compound & space group & functional & result \\
\hline
Fe3Co & Cmmm & DFT (r2SCAN) & lattice vibrational free energy at 50 K 43 meV atom⁻¹; lattice vibrational free energy at 100 K 42 meV atom⁻¹; lattice vibrational free energy at 200 K 31 meV atom⁻¹; lattice vibrational free energy at 298 K 10 meV atom⁻¹; lattice vibrational free energy at 600 K -94 meV atom⁻¹; lattice vibrational free energy at 1000 K -291 meV atom⁻¹ \\
GaSe2 & P1 & r2SCAN+rVV10 and r2SCAN & wavenumber of the most intense infrared band 219 1/cm; IIR of the strongest band 134 km/mol; total IR intensity 609 km/mol; maximum polar-mode LO frequency ωLO 305 1/cm \\